{"compound": "wurtzite aluminium nitride", "system": "biaxial ε∥ = -0.75%, (0001) plane", "measured": "unstrained AlN (P63mc): static permittivity 8.9 (at 1 GHz)", "method": "GGA-PBEsol", "static dielectric constant": 8.6}
{"compound": "PtSiTi", "space_group": "F-43m", "system": "-1% strain applied along the [001] axis", "method": "GGA-PBE", "static dielectric constant": 23.4}
{"compound": "orthorhombic perovskite scandium orthoaluminate", "method": "GGA-PBE", "static dielectric constant": 20.2}
{"compound": "LaLu2O6Y", "space_group": "P-3m1", "method": "GGA-PBE", "static dielectric constant": 24.4}
{"compound": "Li2SiO3 (dilithium metasilicate)", "space_group": "Cmc21", "system": "biaxial ε∥ = -2.4%, (100) plane", "measured": "unstrained Li2SiO3 (Cmc21): static permittivity 6.7 (1 kHz to 10 MHz)", "method": "r²SCAN", "static dielectric constant": 5.9}
{"compound": "HfSe2 (hafnium(IV) selenide)", "space_group": "P21/c", "measured": "HfSe2 (P-3m1): static permittivity 38.2 (in the basal plane, infrared reflectivity)", "method": "GGA-PBE", "remark": "doubtful", "static dielectric constant": 24.5}
{"compound": "ZrS2", "space_group": "P-3m1", "measured": "static permittivity 34.5 (in the basal plane, infrared reflectivity)", "method": "PBE+D3(BJ)", "static dielectric constant": 36.7}
{"compound": "TiSiO4 (titanium orthosilicate)", "space_group": "F-43m", "measured": "Ti0.5Si0.5O2 (alloy): static permittivity 23 (sol-gel film calcined at 600 C, 0.5 kHz to 13 MHz, approximate)", "method": "GGA-PBEsol", "static dielectric constant": 4.9}
{"compound": "Na2O2Pt", "space_group": "Immm", "system": "+1% strain applied along the [001] axis", "method": "GGA-PBE", "static dielectric constant": 9.5}
{"compound": "NaCuH2S2", "space_group": "C2", "method": "GGA-PBEsol", "static dielectric constant": 7.1}
{"compound": "rhombohedral BaTiO3", "space_group": "R3m", "measured": "static permittivity 500 (trigonal perovskite, 173 to 203 K, approximate, below 100 MHz)", "method": "GGA-PBEsol", "static dielectric constant": 48.8}
{"compound": "Mg2S3Sn", "space_group": "Immm", "method": "r²SCAN", "static dielectric constant": 69.1}